{"compound": "C16H32O4", "space_group": "P-1", "method": "r2SCAN+rVV10 shifted to the HSE06 gap", "index of refraction at 46° to the a-axis for a wavelength of 589 nm": 1.56, "index of refraction at 44° to the a-axis for a wavelength of 589 nm": 1.58, "refractive index n for 589 nm light polarised at 42° to the c axis": 1.62}
{"compound": "AgHgPS₄", "space_group": "Pc", "method": "r2SCAN shifted to the HSE06 gap", "refractive index along the b axis at 589 nm": 2.70, "index of refraction at 15° to the a-axis for a wavelength of 589 nm": 2.77, "refractive index n for 589 nm light polarised at 54° to the c axis": 2.78}
{"compound": "InSnBr₂Cl", "space_group": "Imm2", "method": "r2SCAN+rVV10 shifted to the HSE06 gap", "na(589 nm)": 2.75, "refractive index along the b axis at 589 nm": 2.69, "real part of the refractive index for E ∥ c at 589 nm": 2.88}
{"compound": "CH6MnN10", "space_group": "P21/c", "method": "r2SCAN+rVV10 shifted to the HSE06 gap", "refractive index along the b axis at 589 nm": 1.65, "index of refraction at 33° to the a-axis for a wavelength of 589 nm": 1.88, "refractive index n for 589 nm light polarised at 20° to the c axis": 2.19}
{"compound": "SrGa₂Se₄ (strontium selenogallate)", "space_group": "Cccm", "method": "r2SCAN+rVV10 shifted to the HSE06 gap", "na(589 nm)": 2.71, "refractive index along the b axis at 589 nm": 2.48, "real part of the refractive index for E ∥ c at 589 nm": 2.48}
{"compound": "SnGeS2", "space_group": "Pmc21", "method": "r2SCAN+rVV10 shifted to the HSE06 gap", "na(589 nm)": 4.32, "refractive index along the b axis at 589 nm": 4.30, "real part of the refractive index for E ∥ c at 589 nm": 4.45}
{"compound": "TlInVBr₆", "space_group": "P3̄1c", "method": "r2SCAN+U+rVV10 shifted to the HSE06 gap", "refractive index at 589 nm (E ⊥ c)": 2.11, "real part of the refractive index for E ∥ c at 589 nm": 2.05}
{"compound": "InCrS₃", "space_group": "P2₁/m", "method": "r2SCAN+rVV10 shifted to the HSE06 gap", "refractive index n for 589 nm light polarised at 30° to the c axis": 3.10, "index of refraction at 30° to the a-axis for a wavelength of 589 nm": 3.35, "refractive index along the b axis at 589 nm": 3.43}